Computed values

1. tungsten selenide (WSe3) (No. 57): DFT-HSE06 formation energy from the elements 0.09 eV/atom
2. Zn2Mn2S3Te (No. 6): DFT-r2SCAN formation energy from the elements -0.76 eV/atom
3. Sr2PtAl intermetallic (No. 160): BEEF-vdW formation energy from the elements -0.64 eV/atom
4. scandium aluminum fluoride (ScAlF6) (No. 225): DFT-PBEsol formation energy from the elements -3.78 eV/atom
5. ZrTa3Nb4 (P4/mmm): DFT (LDA) (remark: doubtful: it includes the strain energy of another functional's geometry) formation energy from the elements 0.04 eV/atom
6. NbO2 (P63/mmc): SCAN+rVV10 formation energy from the elements -2.51 eV/atom [expt.: Nb2O4 (I41/a): formation enthalpy -387.8 kcal/mol (298 K)]
7. HgZn5S3Se3 (No. 156): PBEsol+D3 formation energy from the elements -0.60 eV/atom
8. copper tin arsenide (CuSn2As3) (No. 9): DFT (LDA) (remark: doubtful: it includes the strain energy of another functional's geometry) formation energy from the elements -0.03 eV/atom